Calculated properties

RPBE predicts that zirconium at the Σ5 (001) twist grain boundary in body-centered cubic molybdenum (one solute atom per 0.99 nm²) (remark: the same calculation in r2SCAN missed its lab check) has an E_seg at the most favorable segregation site, relative to a substitutional site in bulk Mo (negative if bound) of -0.55 eV.